Simulation summary

Cu2Lu [Fd-3m], lattice parameters set to LuIr2 values / rMS-RPBEl / density of electronic states g(E) within roughly 0.2 eV on either side of the Fermi level 0.695 states/eV per atom
Hg3Cd2S3Se2 [Imm2] / r2SCAN (remark: doubtful: the gap is so narrow that the bands may be inverted) / electron effective mass 0.03 mₑ
double perovskite YNaCs2I6 [Fm-3m] / HSE06 / D_calc 4.045 g/cc / avg. NN distance rNN 3.292 angstrom / unit-cell edge length a 12.32 angstrom / I-site bond length averaged over the 2 nearest neighbours 3.080 angstrom
GaAl2Zr6C3 [C2/m], biaxially strained by -1% in the (001) plane / PBEsol / cell volume per atom 17 Å³/atom